Simulation summary

crystal; symmetry; system; functional; remark; result
C14H8CuP6O2; P-1; at 3 GPa; BEEF-vdW; -; electronic density of states near the Fermi level (within about 0.4 eV) 0.102 states/eV per atom
monoclinic PtCo₃Se₄S₄; C2/m; in the Co₃NiSe₄S₄ lattice; rVV10; -; electronic density of states near the Fermi level (within about 0.4 eV) 0.648 states/eV per atom
tetragonal In₂Cu₉Ge; P4/mmm; -; BEEF-vdW; -; electronic density of states near the Fermi level (within about 0.4 eV) 0.326 states/eV per atom
orthorhombic Pt₆MnLi₅; Immm; NSP calculation; optPBE-vdW; -; electronic density of states near the Fermi level (within about 0.4 eV) 0.730 states/eV per atom
trigonal MoW₅N₆; P3m1; -; DFT (PBEsol); -; electronic density of states near the Fermi level (within about 0.4 eV) 0.662 states/eV per atom
trigonal Nb₂SnCa₃O₉; P3̄m1; -; DFT (PBEsol); -; electronic density of states near the Fermi level (within about 0.4 eV) 0.261 states/eV per atom
orthorhombic Co₆NbSi₅; Cmmm; pressure: 6 GPa; HISS; -; electronic density of states near the Fermi level (within about 0.4 eV) 0.230 states/eV per atom
Zr4HfTaMo2C8; C2/m; -1% biaxial strain in the (001) plane; r2SCAN meta-GGA; -; "electronic density of states near the Fermi level (within about 0.4 eV) 0.319 states/eV per atom; total energy per atom referenced to zero strain 4.369 meV atom⁻¹; mean in-plane stress σ∥ (positive = tensile) -5.851 GPa"
Au3Ag4Cu2Sb3; P3m1; -; r2SCAN meta-GGA; doubtful; electronic density of states near the Fermi level (within about 0.4 eV) 0.295 states/eV per atom
Sr4MgZn3Ge4; Pmm2; -; HSE06 hybrid DFT; -; electronic density of states near the Fermi level (within about 0.4 eV) 0.157 states/eV per atom
TaTiP; Pnma; -; LAK; -; electronic density of states near the Fermi level (within about 0.4 eV) 0.362 states/eV per atom
Co3GeSi; Cmcm; spins alternating (100) planes; DFT (PBEsol); -; "electronic density of states near the Fermi level (within about 0.4 eV) 0.921 states/eV per atom; largest on-site spin moment 0.001 μ_B; ΔE vs. the FM-initialized calculation 13.09 meV per Co atom"
C3Te2; Cmce; at 2 GPa; optPBE-vdW; -; electronic density of states near the Fermi level (within about 0.4 eV) 0.233 states/eV per atom
Nb3Mo13; Amm2; at 10 GPa; HSE06 hybrid DFT; -; electronic density of states near the Fermi level (within about 0.4 eV) 0.428 states/eV per atom
tetragonal HgAg₃Ti₄Zr₄; I4mm; -; AM05; -; electronic density of states near the Fermi level (within about 0.4 eV) 0.922 states/eV per atom
orthorhombic Ga₃B₃N₄As₂; Amm2; -; rev-vdW-DF2; -; electronic density of states near the Fermi level (within about 0.4 eV) 0.172 states/eV per atom
monoclinic WTiZrHfS₈; P2/m; -; DFT-LDA; -; electronic density of states near the Fermi level (within about 0.4 eV) 0.390 states/eV per atom
orthorhombic Al₆RuRh₅; Cmmm; -; HSE06 hybrid DFT; -; "electronic density of states near the Fermi level (within about 0.4 eV) 0.112 states/eV per atom; G_VRH 133.5 GPa; Hill-averaged Young's modulus 333.5 GPa; Poisson's ratio (Hill) 0.249; polycrystalline longitudinal sound velocity 6.958 km s⁻¹; transverse elastic wave velocity in the polycrystal 4.024 km s⁻¹"
orthorhombic In₈C₄S₂TeSe; Imm2; -; r2SCAN meta-GGA; -; electronic density of states near the Fermi level (within about 0.4 eV) 0.193 states/eV per atom
Ga3B4N4P3; R3m; at 3 GPa; SCAN+rVV10; -; electronic density of states near the Fermi level (within about 0.4 eV) 0.090 states/eV per atom
Sr2Mg2ZnHg3Si4; P1; Cm order with 39% unlike pairs; r2SCAN meta-GGA; -; electronic density of states near the Fermi level (within about 0.4 eV) 0.149 states/eV per atom
trigonal Pd₃CoGe₂; P3m1; in the CoNi₃Ge₂ lattice; r2SCAN meta-GGA; -; electronic density of states near the Fermi level (within about 0.4 eV) 0.442 states/eV per atom
tetragonal Ni₄Nb₂TaHfSi₈; I4mm; NSP calculation; DFT (PBEsol); -; "electronic density of states near the Fermi level (within about 0.4 eV) 0.583 states/eV per atom; total energy minus that of the run with ferromagnetic starting moments 0.12 meV per Ni atom"
TaSn3Se6Te2; P-6m2; -; HSE06+D3(BJ); -; electronic density of states near the Fermi level (within about 0.4 eV) 0.375 states/eV per atom
monoclinic Al₂GaIn₅Sb₈; Cm; ε_biax = +3% in the (001) plane; TPSS; -; electronic density of states near the Fermi level (within about 0.4 eV) 0.399 states/eV per atom
orthorhombic Cd₃Al₃Rh₄Ir₂; Pmmm; in the Ir₂Rh₄Al₃Ga₃ lattice; r²SCAN+SOC; -; electronic density of states near the Fermi level (within about 0.4 eV) 0.309 states/eV per atom
SrLaAg2Si2; Pmma; -; DFT (PBEsol); -; electronic density of states near the Fermi level (within about 0.4 eV) 0.588 states/eV per atom
orthorhombic Ni₈Y₂SiGe; Immm; ε_biax = +2% in the (001) plane; DFT (PBEsol); -; "electronic density of states near the Fermi level (within about 0.4 eV) 0.654 states/eV per atom; total energy per atom referenced to zero strain 9.533 meV atom⁻¹; mean in-plane stress σ∥ (positive = tensile) 5.514 GPa"
hexagonal CrW₂TiN₄; P6̄m2; -; v2-sregTM; -; electronic density of states near the Fermi level (within about 0.4 eV) 0.474 states/eV per atom
triclinic Fe₄Sb₅O₁₃; P1̄; in the Fe₄As₅O₁₃ lattice; DFT (PBEsol); -; "electronic density of states near the Fermi level (within about 0.4 eV) 0.368 states/eV per atom; spin polarisation near the Fermi level -52.98 %; largest on-site spin moment 3.770 μ_B"
cubic Al₄Co₈Nb₃Ti; Pm3̄m; -; DFT (PBEsol); -; "electronic density of states near the Fermi level (within about 0.4 eV) 0.549 states/eV per atom; spin polarisation near the Fermi level 32.55 %; largest on-site spin moment 0.891 μ_B"
monoclinic RhCrV₂Ta₂; Cm; -; optB88-vdW; -; electronic density of states near the Fermi level (within about 0.4 eV) 0.815 states/eV per atom